Formula; Symmetry; Case; Functional; Remark; Result; measured
zinc metastannate (ZnSnO₃); C2/m; (001) surface, 5.9 Å thick layer; DFT (r2SCAN); -; electron affinity (EA) 5.36 eV; -
SrPbGe2O6; P4/mmm; neutral O vacancy (site 1 of 2), 30-atom cell; DFT (PBEsol); doubtful: the average over energy may be far from the value at the Fermi level itself, and can even change the other way; D(E) averaged from about 0.4 eV below to about 0.4 eV above EF 0.006 states/eV per atom; -
Sr2HfZrO6; I4/m; (100) surface, 5.7 Å film; HSE06@PBE; -; electron affinity (EA) 1.41 eV; -
GeSiC₂; R3m; neutral Si-on-C antisite defect (site 2 of 2), pure-element reservoirs, 28-atom supercell; DFT (PBEsol); doubtful: it includes the strain energy of another functional's geometry; formation energy 0.89 eV; -
ZrTi₄N₅; C2/m; (100) surface, 17.5 Å thick layer; DFT (PBEsol); -; surface formation energy 2.86 J/m2; -
RuRhAgAl; F4̄3m; Mn substitutional on Ru, on 1 of 8 sublattice sites; DFT (PBE); -; "D(E) averaged from about 0.4 eV below to about 0.4 eV above EF 1.003 states/eV per atom; near-EF spin polarization -0.83 %; total magnetic moment per cell 4.622 μ_B; maximum site-projected spin moment 3.756 μ_B"; -
lithium aluminate (LiAlO₂); P4₁2₁2; Ga substitutional on Al, on 1 of 8 sublattice sites; WC; doubtful: it includes the strain energy of another functional's geometry; substitution energy E_sub 2.86 eV; -
Al2TeSe; -; sheet; PBE+D3(BJ); doubtful; electron affinity (EA) 3.49 eV; -
GaAlP₂; P3m1; (112̄0) surface, 9.6 Å thick layer; DFT-LDA; -; E_vac − E_VBM 5.77 eV; -
Ga3Al2P4As; Cm; (010) surface, 7.8 Å film; MACE-MPA-0 (machine-learned potential); -; surface formation energy 0.72 J/m2; -
SnSSe; Imma; (110) surface, 8.0 Å thick layer; PBE+D3(BJ); -; E_vac − E_VBM 5.75 eV; -
Ni₂GeSi; P2₁; (001) surface, 13.8 Å thick layer; r2SCAN+rVV10; doubtful: it includes the strain energy of another functional's geometry; surface formation energy 0.98 J/m2; -
SiGe; Fmmm; -; DFT (PBE); -; calculated band-gap energy 0.00 eV; Si0.5Ge0.5 (alloy, amorphous): optical gap 1.45 eV (film, hydrogenated a-Si,Ge:H, about 50 at.% Ge, glow discharge, Tauc plot)
Bi₂Sb₂SeTe₅; C2/m; nanosheet, thickness of 2 layers; PBE+D3(BJ); -; cleavage energy 0.44 J/m2; -
rhombohedral antimony telluride; R3̄m; Cd substitutional on Sb, on 1 of 14 sublattice sites; DFT (r2SCAN); -; "calculated largest energy gap near the Fermi level 0.567 eV; calculated energy gap between occupied and unoccupied states 0.000 eV"; undoped Sb2Te3 (R-3m): band gap 0.3 eV (300 K)
HfMoC; P31m; N substitutional on C (site 1 of 2), on 1 of 9 sublattice sites; DFT (PBE); -; D(E) averaged from about 0.4 eV below to about 0.4 eV above EF 0.487 states/eV per atom; -